1. In₂BAlSb₂P₂ [P1, triclinic]: r2SCAN+rVV10 hole conductivity effective mass (directional harmonic mean) 0.141 m_0
2. MnNiPdO₆ [P312, trigonal]: rVV10 hole conductivity effective mass (directional harmonic mean) 3.092 m_0, arithmetic mean of the Voigt and Reuss shear moduli 43.20 GPa, E_Hill 108.7 GPa, frequency of the highest optical mode at Γ in the computed cell 567.5 1/cm, maximum atom-resolved spin moment 2.510 μB, E_mix (ref. MnPd₂O₆ and MnNi₂O₆, both P-31m) 7.710 meV per atom